## gas-phase insertion reaction of SiH$_{2}$ with IrH(CO)$_{4}$ giving Ir(SiH$_{3}$)(CO)$_{4}$
ωB97M-V on a saddle from the learned potential OrbMol-v2 results
remark: not checked against measurements; DFT didn't confirm this saddle
electronic energy of the singlet transition state relative to the separated reactants: 2.0 kJ mol⁻¹

## gas-phase oxidative-addition pathway from MoBr$_{4}$ + NH$_{3}$ to MoH(NH$_{2}$)Br$_{4}$
ωB97M-V on a saddle from the learned potential OrbMol-v2 results
remark: not checked against measurements; DFT didn't confirm this saddle
transition-state electronic energy relative to the separated reactants (triplet path): 219.5 kJ/mol

## gas-phase formation of Hf(CH$_{3}$O)$_{3}$Cl and CH$_{3}$OH from Hf(CH$_{3}$O)$_{4}$ and HCl by protonolysis
PBE0-D3(BJ) on a saddle from the learned potential OrbMol-v2 results
remark: not checked against measurements; DFT didn't confirm this saddle
electronic energy of the singlet transition state relative to the separated reactants: -30.8 kJ mol⁻¹

## gas-phase protolysis MoH2Cp2 + N2H4 → MoH(NH2NH)Cp2 + H2
PBE0-D3(BJ) on a saddle from the learned potential OrbMol-v2 results
remark: not checked against measurements; DFT didn't confirm this saddle
ΔE$_{el}$(separated reactants → TS) for step 2 of 2 on the singlet potential energy surface: 222.8 kJ mol⁻¹

## gas-phase oxidative-addition pathway from MoCl$_{4}$ + H$_{2}$ to MoH$_{2}$Cl$_{4}$
r²SCAN-D4 on a saddle from the learned potential OrbMol-v2 results
remark: not checked against measurements; DFT didn't confirm this saddle
transition-state electronic energy relative to the separated reactants (triplet path): 246.1 kJ/mol

## the gas-phase oxidative addition RhCl3 + H2 → RhH2Cl3
r²SCAN-D4 on a saddle from the learned potential OrbMol-v2 results
remark: not checked against measurements; DFT didn't confirm this saddle; a ground state's spin is unsure; a far lower saddle may exist
ΔE$_{el}$(separated reactants → TS) for step 1 of 2 on the singlet potential energy surface: -2.5 kJ mol⁻¹

## the gas-phase protolysis TiBr4 + N2H4 → Ti(NH2NH)Br3 + HBr
ωB97M-V on a saddle from the learned potential OrbMol-v2 results
remark: not checked against measurements; DFT didn't confirm this saddle
ΔE$_{el}$(separated reactants → TS) for step 1 of 2 on the singlet potential energy surface: -4.3 kJ mol⁻¹

## gas-phase abstraction Pt(MeCp)(CH3)3 + Cl → Pt(MeCp)(CH2)(CH3)2 + HCl
ωB97M-V on a saddle from the learned potential OrbMol-v2 results
remark: not checked against measurements; DFT didn't confirm this saddle
TS electronic energy relative to isolated reactants (doublet surface): -35.3 kJ mol⁻¹

## the gas-phase ligand exchange InCp + AlCl3 → InCl + AlCpCl2
PBE0-D3(BJ) on a saddle from the learned potential OrbMol-v2 results
remark: not checked against measurements; DFT didn't confirm this saddle
ΔE$_{el}$(separated reactants → TS) for step 1 of 2 on the singlet potential energy surface: -87.7 kJ mol⁻¹

## gas-phase ligand-exchange reaction IrF$_{6}$ + Zn(C$_{2}$H$_{5}$)$_{2}$ → Ir(C$_{2}$H$_{5}$)F$_{5}$ + Zn(C$_{2}$H$_{5}$)F
PW6B95-D3(BJ) on a saddle from the learned potential OrbMol-v2 results
remark: not checked against measurements; DFT didn't confirm this saddle; strong spin-orbit coupling is left out
transition-state electronic energy relative to the separated reactants (quartet path, step 1 of 2): -174.6 kJ/mol

## gas-phase ligand-exchange reaction Ir(CH$_{2}$CHCH$_{2}$)(CO)$_{3}$ + Si$_{2}$H$_{6}$ → IrH(CO)$_{3}$ + CH$_{2}$CHCH$_{2}$SiH$_{2}$SiH$_{3}$
ωB97M-V on a saddle from the learned potential OrbMol-v2 results
remark: not checked against measurements; DFT didn't confirm this saddle
ΔE$_{el}$(separated reactants → TS) for step 1 of 2 on the singlet potential energy surface: 31.2 kJ mol⁻¹

## the gas-phase ligand exchange MoI4 + Al(CH3)3 → Mo(CH3)I3 + Al(CH3)2I
PBE0-D3(BJ) on a saddle from the learned potential OrbMol-v2 results
remark: not checked against measurements; DFT didn't confirm this saddle
transition-state electronic energy relative to the separated reactants (triplet path): -33.7 kJ/mol

## gas-phase N$_{2}$H$_{4}$ oxidative addition at (TMM)Ru(CO)$_{2}$ forming (TMM)Ru(NH$_{2}$)$_{2}$(CO)$_{2}$, tmm: trimethylenemethane
PW6B95-D3(BJ) on a saddle from the learned potential OrbMol-v2 results
remark: not checked against measurements; DFT didn't confirm this saddle
transition-state electronic energy relative to the separated reactants (triplet path): 213.7 kJ/mol

## gas-phase oxidative addition of H2 to RhCl(PF3) to form RhH2Cl(PF3)
r²SCAN-D4 on a saddle from the learned potential OrbMol-v2 results
remark: not checked against measurements; DFT didn't confirm this saddle
ΔE$_{el}$(separated reactants → TS) for step 2 of 2 on the singlet potential energy surface: -120.0 kJ mol⁻¹

## gas-phase ligand exchange MoO2Br2 + Al(N(CH3)2)3 → MoO2(N(CH3)2)Br + Al(N(CH3)2)2Br
ωB97M-V on a saddle from the learned potential OrbMol-v2 results
remark: not checked against measurements; DFT didn't confirm this saddle
ΔE$_{el}$(separated reactants → TS) for step 2 of 2 on the singlet potential energy surface: -109.8 kJ mol⁻¹

## gas-phase oxidative addition of H2 to RuCl2(CO)2 to form RuH2Cl2(CO)2
ωB97M-V on a saddle from the learned potential OrbMol-v2 results
remark: not checked against measurements; DFT didn't confirm this saddle
ΔE$_{el}$(separated reactants → TS) for step 2 of 2 on the singlet potential energy surface: -18.3 kJ mol⁻¹

## gas-phase oxidative-addition pathway from NiCl$_{2}$ + HCl to NiHCl$_{3}$
PBE0-D3(BJ) on a saddle from the learned potential OrbMol-v2 results
remark: not checked against measurements; DFT didn't confirm this saddle
transition-state electronic energy relative to the separated reactants (triplet path): 201.9 kJ/mol

## gas-phase ligand-exchange reaction RhCl(CO)$_{2}$ + Si$_{2}$H$_{6}$ → RhH(CO)$_{2}$ + SiH$_{3}$SiH$_{2}$Cl
PBE0-D3(BJ) on a saddle from the learned potential OrbMol-v2 results
remark: not checked against measurements; DFT didn't confirm this saddle
ΔE$_{el}$(separated reactants → TS) for step 1 of 2 on the singlet potential energy surface: -78.8 kJ mol⁻¹

## gas-phase oxidative-addition pathway from Ni(CO)$_{3}$ + HCl to NiHCl(CO)$_{3}$
r²SCAN-D4 on a saddle from the learned potential OrbMol-v2 results
remark: not checked against measurements; DFT didn't confirm this saddle
electronic energy of the singlet transition state relative to the separated reactants: 64.5 kJ mol⁻¹

## the gas-phase ligand exchange CoCp(CO)2 + AlH3 → CoH(CO)2 + AlH2Cp
PW6B95-D3(BJ) on a saddle from the learned potential OrbMol-v2 results
remark: not checked against measurements; DFT didn't confirm this saddle
ΔE$_{el}$(separated reactants → TS) for step 1 of 2 on the singlet potential energy surface: 17.8 kJ mol⁻¹

## homogeneous gas reaction PtF$_{6}$ + H → PtF$_{5}$ + HF (abstraction by H)
ωB97M-V on a saddle from the learned potential OrbMol-v2 results
remark: not checked against measurements; DFT didn't confirm this saddle; strong spin-orbit coupling is left out
TS electronic energy relative to isolated reactants (doublet surface): 4.2 kJ mol⁻¹

## gas-phase oxidative addition of H2 to IrCl3 to form IrH2Cl3
PBE0-D3(BJ) on a saddle from the learned potential OrbMol-v2 results
remark: not checked against measurements; DFT didn't confirm this saddle; strong spin-orbit coupling is left out
ΔE$_{el}$(separated reactants → TS) for step 1 of 2 on the singlet potential energy surface: 21.3 kJ mol⁻¹

## gas-phase ligand exchange IrCp(CO)2 + Al(CH3)3 → Ir(CH3)(CO)2 + Al(CH3)2Cp
PW6B95-D3(BJ) on a saddle from the learned potential OrbMol-v2 results
remark: not checked against measurements; DFT didn't confirm this saddle
ΔE$_{el}$(separated reactants → TS) for step 2 of 2 on the singlet potential energy surface: -2.7 kJ mol⁻¹

## the gas-phase silylation TaI5 + Si2H6 → Ta(SiH3)I4 + SiH3I
PW6B95-D3(BJ) on a saddle from the learned potential OrbMol-v2 results
remark: not checked against measurements; DFT didn't confirm this saddle
electronic energy of the singlet transition state relative to the separated reactants: 91.7 kJ mol⁻¹

## gas-phase protolysis Ni(CH2CHCH2)Cp + HCl → Ni(CH2CHCH2)Cl + CpH
r²SCAN-D4 on a saddle from the learned potential OrbMol-v2 results
remark: not checked against measurements; DFT didn't confirm this saddle
electronic energy of the singlet transition state relative to the separated reactants: 50.3 kJ mol⁻¹

## O-transfer channel of the gas-phase MoO$_{2}$I$_{2}$ + CO reaction leading to MoOI$_{2}$ + CO$_{2}$
r²SCAN-D4 on a saddle from the learned potential OrbMol-v2 results
remark: not checked against measurements; DFT didn't confirm this saddle
transition-state electronic energy relative to the separated reactants (triplet path): 224.6 kJ/mol

## vapor-phase NH$_{3}$ addition to RuO$_{4}$ producing RuO$_{3}$(NH$_{2}$)(OH)
PBE0-D3(BJ) on a saddle from the learned potential OrbMol-v2 results
remark: not checked against measurements; DFT didn't confirm this saddle
electronic energy of the singlet transition state relative to the separated reactants: 131.1 kJ mol⁻¹

## the gas-phase ligand exchange Ga(CH3)3 + Zn(C2H5)2 → Ga(C2H5)(CH3)2 + Zn(C2H5)(CH3)
ωB97M-V on a saddle from the learned potential OrbMol-v2 results
remark: not checked against measurements; DFT didn't confirm this saddle
electronic energy of the singlet transition state relative to the separated reactants: -23.7 kJ mol⁻¹

## gas-phase ligand exchange Cu(P(CH3)3)Cp + AlH3 → CuH(P(CH3)3) + AlH2Cp
r²SCAN-D4 on a saddle from the learned potential OrbMol-v2 results
remark: not checked against measurements; DFT didn't confirm this saddle
ΔE$_{el}$(separated reactants → TS) for step 1 of 2 on the singlet potential energy surface: -62.8 kJ mol⁻¹

## the gas-phase abstraction Nb(CH3)3Cl2 + SiH3 → Nb(CH3)3Cl + SiH3Cl
ωB97M-V on a saddle from the learned potential OrbMol-v2 results
remark: not checked against measurements; DFT didn't confirm this saddle
TS electronic energy relative to isolated reactants (doublet surface): -62.6 kJ mol⁻¹

## gas-phase oxidative-addition pathway from MoCl$_{4}$ + Si$_{2}$H$_{6}$ to Mo(SiH$_{3}$)$_{2}$Cl$_{4}$
r²SCAN-D4 on a saddle from the learned potential OrbMol-v2 results
remark: not checked against measurements; DFT didn't confirm this saddle
ΔE$_{el}$(separated reactants → TS) for step 2 of 2 on the singlet potential energy surface: 95.9 kJ mol⁻¹

## gas-phase oxidative-addition pathway from CuCl + CH$_{3}$CH$_{2}$I to Cu(C$_{2}$H$_{5}$)ClI
r²SCAN-D4 on a saddle from the learned potential OrbMol-v2 results
remark: not checked against measurements; DFT didn't confirm this saddle; backside and radical paths weren't searched
electronic energy of the singlet transition state relative to the separated reactants: -107.9 kJ mol⁻¹